Calculated properties

the gas-phase dissociative electron attachment e⁻ + Zr(NMe2)4 → Zr(NMe2)3⁻ + NMe2 was studied in B2GP-PLYP-D3(BJ)//ωB97X-D3(BJ) (remark: not checked against measurements), where its thermochemical reaction threshold ΔE(0 K) equals 3.67 eV.
Within HISS, O interstitial defect in a low-density amorphous InGaZnO4 network (5.24 g cm⁻³) (at a site where it rests at charge 0 as a peroxide ion, with O bonded to Ga at 1.93 Å, In at 2.28 Å, and O bonded to Zn at 1.96 Å, In at 2.22 Å, Fermi level at the conduction band minimum, against ½O2) (remark: a learned potential made the glass; not checked against measurements, and a related check on crystals missed; one site in one model) is found to have an E_f (q = 0) of 1.11 eV and an E_f (q = -2) of -1.41 eV.
Within r2SCAN meta-GGA, F at an interstitial site in amorphous In-Ga oxide (In:Ga = 1:5 at. ratio) (charge state -1, fluoride ion, bond lengths F–Ga 1.99 Å and F–In 2.20 Å) (remark: a learned potential made the glass) is found to have an ω_max of the defect (harmonic, host fixed) of 350 cm⁻¹ and an AIM charge q(F) of that atom of -0.79 e.
The removal of one surface atom as TiO2(g) on initially bare TiN(100) after substitution of 11.2 N/nm² by O (cell area 0.71 nm²) was studied in RPBE//r²SCAN+rVV10 (remark: not checked against measurements; an upper bound; the slab may be too thin), where its minimum removal energy over the sites sampled, any ligands coming from the surface equals 6.61 eV.
Within PBEsol on HSE06 geometries, Cu on C's site in C (Fd-3m) (charge +1, spin 1, about C3v symmetry, nucleus: Cu with 7 C at 1.79 to 2.48 Å, part of the defect and with the most spin) is found to have a spin density integrated over the atom's Voronoi cell of 0.406 electrons.
the surface reaction NH3* + O* ⟶ NH2* + OH* on the Co/Si-terminated CoSi(100) slab was studied in rev-vdW-DF2 (remark: not checked against measurements), where its ΔE of reaction with adsorbates at infinite separation equals -0.12 eV.
one lithium atom on an unsupported 1T-phase HfSe2 monolayer with one selenium vacancy on the upper side (at the highest point of the minimum-energy path through the sheet) was studied in r²SCAN+rVV10, where its E_def of the sheet equals 0.55 eV.
Within r²SCAN with semicore states, an O atom (bonded to 1 In and 2 Ga at 1.86 to 2.15 Å) in amorphous In-Ga-Zn oxide (In:Ga:Zn = 1:2:1) (defect-free, quenched sample 4) (remark: such values missed their lab check; a learned potential made the glass) is found to have a ¹⁷O quadrupole coupling C_Q (eQV_zz/h) of 4.90 MHz.
Within RPBE//rev-vdW-DF2, AlH2(acac) adsorbed on Al-terminated RuAl(100) (acac: acetylacetonate) (remark: the same calculation in rev-vdW-DF2 missed its lab check on binding energies) is found to have an adsorption free energy in the harmonic approximation at 200 °C and 10 Pa of 0.15 eV, an adsorption free energy in the harmonic approximation at 300 °C and 10 Pa of 0.49 eV and an adsorption free energy in the harmonic approximation at 400 °C and 10 Pa of 0.83 eV.
Within r²SCAN+rVV10, initially bare monoclinic ZrO2(-111), after adsorbing 10.5 HF per nm² (1.33 nm² cell) (remark: a rebuilt layer, which a real surface needn't reach) is found to have an initial mean Bader charge of surface Zr later bonded to 1 added F of 2.65 e, a mean Bader charge of surface Zr bonded to 1 added F, after modification of 2.71 e, a d_bb(Zr–O), mean over intact back bonds, before modification, surface Zr bonded to 1 added F of 2.187 angstrom and a d_bb(Zr–O), mean over intact back bonds, after modification, surface Zr bonded to 1 added F of 2.170 angstrom.
Within r2SCAN meta-GGA, a freestanding 1.34-nm-thick (010)-oriented thin film of nickel monosilicide (NiSi) (Pnma) (8 monolayers) (remark: this method missed its lab check on elements' work functions) is found to have a WF of 4.84 eV.
Within DD-PBE0 on r²SCAN geometries, one extra Mg atom in amorphous SiC:H containing 42% H (q = +1, E_F = E_g/2 above the VBM, average of the lowest-energy sites of all cells) (remark: not checked against measurements; the glass is a bond-switching model; charge or spin leaves the guest in some cells) is found to have a solution energy relative to a free magnesium atom of 0.65 eV.
Within LAK on r²SCAN geometries, an O atom (bonded to 3 In; 3.24 Å from the defect) at interstitial H (charge +1; as a hydroxyl; nearest metals Ga at 2.6 Å, In at 2.6 Å, In at 2.6 Å, In at 3.0 Å and Zn at 3.2 Å) in amorphous oxide with a metal composition of In:Ga:Zn = 3:1:1 (remark: such values missed their lab check; a learned potential made the glass) is found to have a ¹⁷O quadrupole coupling C_Q (eQV_zz/h) of 4.59 MHz.
the gas-phase reaction IrH(CO)4 → Ir(CO)4 + H was studied in r²SCAN+rVV10//PBE0-D3(BJ) (remark: not checked against measurements), where its enthalpy of reaction at 298 K equals 295.3 kJ mol⁻¹.
the reaction MoCl5* → MoCl4* + Cl* on Mo(110) precovered with 10.7 Si per nm² (1.12 nm² cell) was studied in harmonic transition-state theory on optB88-vdW//rev-vdW-DF2 (remark: the same calculation in rev-vdW-DF2 missed its lab check on clean surfaces' barriers; no saddle, as the path falls straight to the products; may be too fast, as any rise to the separated fragments isn't counted), where its log10 of the reaction probability per gas-surface collision at 300 °C equals 0.0.
Within r²SCAN with HSE06 band edges + a polaron self-interaction correction, Pb-site Hf (HfPb) in PZT 50/50 (Pb2ZrTiO6) (R3m) (Wyckoff 3a site, 9-fold coordinated by O, mean neighbour distance 2.77 Å) (remark: a lower state may be missing; such peaks were too low in GaN) is found to have a vertical emission energy for radiative hole capture by the +1 state of 2.34 eV.